Relaxed structures from a DFT study of an adlayer of CH3C on Al-terminated NiAl(100)

They can include metastable forms and reference structures, such as a clean host or a free molecule. Learned potentials proposed many of the starting structures, and made any amorphous part.

A slab (Al48C24H36Ni36), relaxed in rev-vdW-DF2 with the first 48 atoms held:
144
Lattice="10.3862 0 0 -3.9947 9.5872 0 0 0 25" pbc="T T F"
Al 1.997 0.4 6
Al 5.992 1.198 6
Al -0.399 1.997 6
Al 3.595 2.796 6
Al 7.59 3.595 6
Al 1.198 4.394 6
Al 5.193 5.193 6
Al -1.198 5.992 6
Al 2.796 6.791 6
Al 6.791 7.59 6
Al 0.399 8.389 6
Al 4.394 9.188 6
Ni 0 0 7.44
Ni 3.995 0.799 7.44
Ni 7.989 1.598 7.44
Ni 1.598 2.397 7.44
Ni 5.593 3.196 7.44
Ni -0.799 3.995 7.44
Ni 3.196 4.794 7.44
Ni 7.19 5.593 7.44
Ni 0.799 6.392 7.44
Ni 4.794 7.19 7.44
Ni -1.598 7.989 7.44
Ni 2.397 8.788 7.44
Al 1.997 0.4 8.881
Al 5.992 1.198 8.881
Al -0.399 1.997 8.881
Al 3.595 2.796 8.881
Al 7.59 3.595 8.881
Al 1.198 4.394 8.881
Al 5.193 5.193 8.881
Al -1.198 5.992 8.881
Al 2.796 6.791 8.881
Al 6.791 7.59 8.881
Al 0.399 8.389 8.881
Al 4.394 9.188 8.881
Ni 0 0 10.321
Ni 3.995 0.799 10.321
Ni 7.989 1.598 10.321
Ni 1.598 2.397 10.321
Ni 5.593 3.196 10.321
Ni -0.799 3.995 10.321
Ni 3.196 4.794 10.321
Ni 7.19 5.593 10.321
Ni 0.799 6.392 10.321
Ni 4.794 7.19 10.321
Ni -1.598 7.989 10.321
Ni 2.397 8.788 10.321
Al 1.997 0.399 11.74
Al 5.992 1.199 11.741
Al -0.4 1.997 11.74
Al 3.595 2.796 11.741
Al 7.59 3.595 11.74
Al 1.198 4.394 11.74
Al 5.193 5.193 11.741
Al -1.199 5.992 11.74
Al 2.796 6.791 11.741
Al 6.791 7.59 11.741
Al 0.399 8.389 11.741
Al 4.394 9.188 11.741
Ni 3.947 0.831 13.142
Ni 8.037 1.566 13.142
Ni 1.55 2.428 13.142
Ni 5.64 3.164 13.142
Ni -0.846 4.027 13.142
Ni 3.243 4.762 13.142
Ni 7.142 5.624 13.142
Ni 0.846 6.359 13.142
Ni 4.746 7.222 13.142
Ni -1.55 7.958 13.142
Ni 2.349 8.82 13.142
Ni -3.947 9.556 13.142
Al 1.998 0.399 14.69
Al 5.992 1.198 14.69
Al -0.4 1.998 14.689
Al 3.594 2.795 14.69
Al 7.59 3.595 14.689
Al 1.198 4.393 14.69
Al 5.193 5.193 14.689
Al -1.199 5.992 14.689
Al 2.796 6.79 14.689
Al 6.791 7.59 14.689
Al 0.4 8.389 14.689
Al 4.394 9.188 14.689
C 10.179 0.137 15.288
C 4.2 0.661 15.289
C 7.783 1.735 15.289
C 1.802 2.259 15.288
C 5.386 3.333 15.289
C -0.594 3.858 15.288
C 2.989 4.931 15.289
C 7.395 5.455 15.289
C 0.592 6.529 15.288
C 4.999 7.053 15.289
C -1.804 8.126 15.289
C 2.602 8.65 15.289
C 3.779 0.94 16.718
C 8.203 1.453 16.718
C 1.381 2.538 16.718
C 5.806 3.051 16.718
C -1.015 4.137 16.718
C 3.41 4.649 16.719
C 6.974 5.734 16.718
C 1.012 6.246 16.718
C 4.578 7.332 16.718
C -1.384 7.844 16.718
C 2.181 8.93 16.718
C -3.781 9.442 16.717
H 1.199 0.246 16.991
H 6.157 0.402 16.992
H 8.222 0.393 16.99
H 2.793 0.549 16.99
H 9.188 1.844 16.992
H 3.759 2 16.992
H 5.824 1.991 16.99
H 0.395 2.148 16.99
H 6.792 3.441 16.991
H 1.364 3.598 16.992
H 3.427 3.589 16.991
H 8.386 3.745 16.991
H 4.395 5.04 16.992
H -1.034 5.196 16.992
H 1.031 5.186 16.989
H 5.989 5.343 16.991
H 1.998 6.637 16.991
H -1.367 6.784 16.99
H 6.957 6.794 16.992
H 3.592 6.941 16.99
H -0.399 8.235 16.992
H 4.56 8.392 16.992
H 6.624 8.382 16.989
H 1.195 8.539 16.991
H 9.929 0.302 17.459
H 4.45 0.493 17.459
H 7.532 1.9 17.459
H 2.051 2.089 17.459
H 5.135 3.498 17.459
H -0.344 3.689 17.459
H 2.738 5.096 17.459
H 7.644 5.285 17.459
H 0.341 6.692 17.459
H 5.249 6.885 17.459
H -2.056 8.291 17.459
H 2.852 8.482 17.459

A slab (Al48C24H36Ni36), relaxed in rev-vdW-DF2 with the first 48 atoms held:
144
Lattice="10.3862 0 0 -3.9947 9.5872 0 0 0 25" pbc="T T F"
Al 1.997 0.4 6
Al 5.992 1.198 6
Al -0.399 1.997 6
Al 3.595 2.796 6
Al 7.59 3.595 6
Al 1.198 4.394 6
Al 5.193 5.193 6
Al -1.198 5.992 6
Al 2.796 6.791 6
Al 6.791 7.59 6
Al 0.399 8.389 6
Al 4.394 9.188 6
Ni 0 0 7.44
Ni 3.995 0.799 7.44
Ni 7.989 1.598 7.44
Ni 1.598 2.397 7.44
Ni 5.593 3.196 7.44
Ni -0.799 3.995 7.44
Ni 3.196 4.794 7.44
Ni 7.19 5.593 7.44
Ni 0.799 6.392 7.44
Ni 4.794 7.19 7.44
Ni -1.598 7.989 7.44
Ni 2.397 8.788 7.44
Al 1.997 0.4 8.881
Al 5.992 1.198 8.881
Al -0.399 1.997 8.881
Al 3.595 2.796 8.881
Al 7.59 3.595 8.881
Al 1.198 4.394 8.881
Al 5.193 5.193 8.881
Al -1.198 5.992 8.881
Al 2.796 6.791 8.881
Al 6.791 7.59 8.881
Al 0.399 8.389 8.881
Al 4.394 9.188 8.881
Ni 0 0 10.321
Ni 3.995 0.799 10.321
Ni 7.989 1.598 10.321
Ni 1.598 2.397 10.321
Ni 5.593 3.196 10.321
Ni -0.799 3.995 10.321
Ni 3.196 4.794 10.321
Ni 7.19 5.593 10.321
Ni 0.799 6.392 10.321
Ni 4.794 7.19 10.321
Ni -1.598 7.989 10.321
Ni 2.397 8.788 10.321
Al 5.178 5.2 11.738
Al 6.801 7.551 11.729
Al 0.429 8.427 11.713
Al 1.96 0.427 11.765
Al 5.963 1.193 11.765
Al -0.383 1.95 11.791
Al 3.589 2.786 11.77
Al 7.589 3.657 11.75
Al 1.248 4.399 11.767
Al -1.265 5.97 11.772
Al 2.791 6.742 11.785
Al 4.438 9.224 11.751
Ni 4.793 7.211 13.034
Ni -1.57 8.033 12.963
Ni 7.948 1.699 13.12
Ni 5.593 3.22 13.052
Ni -0.739 3.995 13.085
Ni 0.719 6.449 13.079
Ni 2.477 8.781 13.098
Ni 3.92 0.806 13.209
Ni 1.611 2.404 13.199
Ni 3.371 4.724 13.303
Ni 6.48 9.303 13.308
Ni 6.941 5.688 13.369
Al 7.761 3.563 14.636
Al 1.009 4.594 14.633
Al 0.64 8.297 14.584
Al 4.264 9.305 14.622
Al -0.219 1.807 14.705
Al 5.745 1.417 14.789
Al -1.573 6.378 14.824
Al 3.492 2.782 14.881
Al 3.16 6.621 14.854
Al -1.935 9.517 14.94
C 0.34 6.425 15.146
C 7.65 1.578 15.156
C -0.68 3.648 15.15
Al 5.185 4.928 15.173
Al 6.402 7.513 15.221
C 2.562 8.433 15.193
C 4.123 0.391 15.348
C 1.796 1.877 15.305
C 2.775 4.734 15.402
C 7.219 5.268 15.414
C 6.001 9.557 15.468
C 5.186 3.084 15.928
C 4.809 6.747 16.083
C -2.142 7.898 16.069
C -0.554 4.28 16.541
C 8.016 2.03 16.564
C 0.775 6.832 16.562
C 2.721 8.991 16.608
C 1.292 2.228 16.697
H -1.161 5.176 16.68
H 6.163 0.327 16.784
C 3.757 0.582 16.805
H 9.076 1.951 16.795
H 7.762 3.069 16.804
H 0.447 4.609 16.84
H 1.827 6.628 16.777
H 0.619 7.887 16.815
H 0.256 1.947 16.924
C 3.025 4.502 16.894
C 6.963 5.349 16.927
H 3.754 9.214 16.892
H 1.338 3.27 16.956
C 6.183 9.405 16.983
H 2.783 0.164 17.072
H 3.723 1.619 17.131
H 3.043 3.452 17.195
H 6.005 4.922 17.233
H 7.504 1.446 17.334
H -0.844 3.588 17.345
H 3.978 4.883 17.258
H 0.206 6.302 17.332
H 6.925 6.364 17.317
H 6.121 8.368 17.32
H 0.751 0.164 17.373
C 5.466 2.797 17.407
H 2.372 8.291 17.375
H 4.475 0.07 17.469
H 9.397 0.353 17.546
H 1.876 1.714 17.476
H 7.718 4.809 17.518
H 2.242 4.974 17.516
C -1.811 7.678 17.54
C 4.433 6.931 17.553
H 5.629 1.745 17.673
H -1.624 6.632 17.828
H 3.401 6.666 17.825
H 6.318 3.321 17.851
H -0.94 8.226 17.919
H 4.608 3.111 18.029
H 4.577 7.936 17.965
H 5.066 6.282 18.19
H -2.645 7.997 18.195
